Compound	Symmetry	Functional	Shear modulus (Hill average) [GPa]	Young's modulus (Hill average) [GPa]	Elastic constant C11 [GPa]	Elastic constant C12 [GPa]	Elastic constant C13 [GPa]	Elastic constant C33 [GPa]
V₄Co₅P₅ (vanadium cobalt phosphide)	I-4	PET-OMat-S (machine-learned potential)	81.70	212.7	274.4	127.8	131.8	277.9
Pd-Pt-Ni-Ga compound PdPtNiGa	P4/nmm	MACE-MPA-0 (machine-learned potential)	59.13	160.1	242.6	145.9	162.1	214.3